crystal  space group  method  calculated electronic band gap [eV]
Sr6Cu3P5  No. 105  HSE  1.78
Ti4PtC2  No. 63  r²SCAN  0.00